First-principles data

Al2Fe3Th (space group P6/mmm, no. 191); DFT (r2SCAN); root-mean-square Fermi velocity 2.87 10⁵ m/s; plasma frequency along a 2.71 eV; plasma frequency along b 2.71 eV; plasma frequency along c 3.59 eV
Cu3PtLa4 (space group Pm, no. 6); DFT (r2SCAN); root-mean-square Fermi velocity 2.94 10⁵ m/s; plasma frequency along a 2.65 eV; plasma frequency along b 2.97 eV; plasma frequency along c 2.99 eV
Al4Pd6Sr (space group P-6m2, no. 187); DFT (r2SCAN); root-mean-square Fermi velocity 4.97 10⁵ m/s; plasma frequency along a 3.83 eV; plasma frequency along b 3.83 eV; plasma frequency along c 3.92 eV
Al6Co5Mn (space group Cmmm, no. 65); DFT (r2SCAN); root-mean-square Fermi velocity 4.31 10⁵ m/s; plasma frequency along a 3.54 eV; plasma frequency along b 2.77 eV; plasma frequency along c 2.72 eV